Computed values

Crystal; Symmetry; Method; Result
Ca2RhPt3As4; P-4m2; r2SCAN meta-GGA; "nearest neighbours (Pt–As) 2.43 Å; nearest neighbours (Rh–As) 2.53 Å; nearest neighbours (Ca–As) 3.30 Å"
CaSbO3; R3; r2SCAN meta-GGA; "nearest neighbours (Sb–O) 1.98 Å; nearest neighbours (Ca–O) 2.22 Å"
Sr2AgSi3; Fmmm; r2SCAN meta-GGA; "nearest neighbours (Si–Si) 2.36 Å; nearest neighbours (Ag–Si) 2.51 Å; nearest neighbours (Sr–Si) 3.29 Å; nearest neighbours (Sr–Ag) 3.37 Å"
La3Pt8Cu; R3m; r2SCAN meta-GGA; "nearest neighbours (Pt–Pt) 2.70 Å; nearest neighbours (Pt–Cu) 2.76 Å; nearest neighbours (La–Pt) 3.03 Å"
Rb2K3IrO6; C2/m; r2SCAN meta-GGA; "nearest neighbours (Ir–O) 1.90 Å; nearest neighbours (K–O) 2.59 Å; nearest neighbours (Rb–O) 2.78 Å"
C18H13BrO2S; P21; r2SCAN+rVV10; "nearest neighbours (C–H) 1.08 Å; nearest neighbours (C–O) 1.24 Å; nearest neighbours (C–C) 1.35 Å; nearest neighbours (C–S) 1.70 Å; nearest neighbours (C–Br) 1.89 Å"
CuCoPdS4; Imma; r2SCAN meta-GGA; "nearest neighbours (Co–S) 2.26 Å; nearest neighbours (Cu–S) 2.27 Å; nearest neighbours (Pd–S) 2.38 Å"
Sr3Ag4Sb4; Immm; r2SCAN+rVV10; "nearest neighbours (Ag–Sb) 2.81 Å; nearest neighbours (Sr–Sb) 3.33 Å; nearest neighbours (Sr–Ag) 3.40 Å"
BaMgO2; Cmcm; r2SCAN meta-GGA; "nearest neighbours (Mg–O) 1.95 Å; nearest neighbours (Ba–O) 2.77 Å"
V(BF4)2; C2/m; r2SCAN+U+rVV10; "nearest neighbours (B–F) 1.35 Å; nearest neighbours (V–F) 2.08 Å"
CmMnPO; P4/nmm; r2SCAN meta-GGA; "nearest neighbours (Cm–O) 2.31 Å; nearest neighbours (Mn–P) 2.42 Å"
Ca3Ce2ThN6; C2/m; r2SCAN meta-GGA; "nearest neighbours (Ce–N) 2.40 Å; nearest neighbours (Th–N) 2.46 Å; nearest neighbours (Ca–N) 2.55 Å"
ScRhGa4; Cmcm; r2SCAN meta-GGA; "nearest neighbours (Rh–Ga) 2.43 Å; nearest neighbours (Ga–Ga) 2.64 Å; nearest neighbours (Sc–Ga) 2.79 Å"
Li2MgZrO4; I-4m2; r2SCAN meta-GGA; "nearest neighbours (Zr–O) 2.07 Å; nearest neighbours (Li–O) 2.11 Å; nearest neighbours (Mg–O) 2.11 Å"
MnFeAl12; Amm2; r2SCAN meta-GGA; "nearest neighbours (Fe–Al) 2.40 Å; nearest neighbours (Mn–Al) 2.42 Å"
YB3O6; Ibam; r2SCAN meta-GGA; "nearest neighbours (B–O) 1.33 Å; nearest neighbours (Y–O) 2.38 Å"
Sr6As2PSe; P21/c; r2SCAN+rVV10; "nearest neighbours (Sr–P) 2.92 Å; nearest neighbours (Sr–Se) 3.02 Å; nearest neighbours (Sr–As) 3.16 Å"
Ba2IrOs3O12; C2; r2SCAN meta-GGA; "nearest neighbours (Os–O) 1.86 Å; nearest neighbours (Ir–O) 1.94 Å; nearest neighbours (Ba–O) 2.60 Å"
Hf4Zr2Ga3N3; C2/c; r2SCAN meta-GGA; "nearest neighbours (Hf–N) 2.23 Å; nearest neighbours (Zr–N) 2.29 Å; nearest neighbours (Hf–Ga) 2.86 Å"
Ce3PuO8; Cmmm; r2SCAN meta-GGA; "nearest neighbours (Pu–O) 2.33 Å; nearest neighbours (Ce–O) 2.35 Å"
CaAu5Al2; Immm; r2SCAN meta-GGA; "nearest neighbours (Au–Al) 2.47 Å; nearest neighbours (Ca–Au) 3.24 Å"
CsRa2I5; Immm; r2SCAN+rVV10; "nearest neighbours (Ra–I) 3.40 Å; nearest neighbours (Cs–I) 4.21 Å"
MoPd3; Pmmn; r2SCAN meta-GGA; "nearest neighbours (Mo–Pd) 2.70 Å; nearest neighbours (Pd–Pd) 2.70 Å"
MnHf2S4; C2/m; r2SCAN meta-GGA; "nearest neighbours (Mn–S) 2.51 Å; nearest neighbours (Hf–S) 2.54 Å"